DFT results

- pristine Ir(111), ordered monolayer of the phosphonic acid C6H7O3P (R-PO(OH)2 → RPO3* + H2, R = phenyl), molecular coverage 4.49 nm⁻², 2 per periodic cell: rev-vdW-DF2 (remark: this kind of calculation missed its lab check; such tilts were far too large) average chain tilt angle with respect to the surface normal 2 °
- bare tetragonal SrTiO3(001), SrO-ended, ordered monolayer of the carboxylic acid C13H26O2 (R-COOH → RCOO* + H*, R = dodecyl, H* on a surface anion), 4.95 molecules per nm², 3 per cell: rev-vdW-DF2 (remark: this kind of calculation missed its lab check; such tilts were far too large; includes a rearrangement of the surface) average chain tilt angle with respect to the surface normal 31.7 °